Within DFT-r2SCAN, NaAl2Ge2 [P-3m1] is found to have a magnetization M of 0.00 Bohr magnetons per atom.